optB88-vdW run on GaBSb2 (P-4m2) finished: G_VRH = 40.66 GPa, VRH Young's modulus = 99.31 GPa, C11 = 117.2 GPa, C12 = 21.72 GPa, C13 = 37.39 GPa, C33 = 107.1 GPa
GGA-PBEsol run on In2GaBNP3 (P1), +2% equibiaxial strain in (010), other strain components zero finished: energy difference ΔE with respect to the unstrained lattice = 9.887 meV atom⁻¹, average of the two in-plane principal stresses (tension taken as positive) = 4.504 GPa
GGA-PBEsol run on BaSrTi2O6 (Imm2) finished: V/N = 12 Å^3/atom
r2SCAN+D3(BJ) run on TiSn2NbSe8 (P3m1), (0001) in-plane biaxial strain of -2% finished: theoretical energy band gap = 0.0 eV
MACE-MPA-0 (machine-learned potential) run on Cr2Ni2AgAu3 (Fmmm) finished: bulk modulus B_0 = 135 GPa
GGA-PBEsol run on Cs2PtBi2 (Cmcm), with the lattice vectors of Cs2PtSb2 (remark: doubtful: the gap is so narrow that the bands may be inverted) finished: reciprocal of the direction-averaged inverse hole effective mass = 1.572 m₀
MGGAC run on LiEuBi (P63/mmc), on the lattice of LiBaBi finished: magnetization M = 2.3 μ_B/atom
PET-MAD-S 1.6 (machine-learned potential) run on Cd2Zn6S5Te3 (P3m1) finished: E_f = -0.7 eV/atom
DFT-LDA run on MgLa2Te4 (R-3m) finished: reciprocal of the direction-averaged inverse hole effective mass = 0.795 m₀
LAK run on SnCdSSe (P2/m), on the lattice of SnGeSSe finished: theoretical minimum direct band gap = 0.434 eV
r²SCAN run on RbKBa2P2 (P-4m2) finished: C33 = 46.96 GPa, C44 = 7.99 GPa, ν_H = 0.311, isotropic aggregate V_P = 3.442 km/s, transverse acoustic velocity v_T in polycrystalline form = 1.803 km/s, Debye temperature (elastic) = 178.2 K
r²SCAN run on Hf4WN4 (I4/m) finished: electronic DOS in a window of about ±0.2 eV centered on the Fermi energy = 0.154 states/eV per atom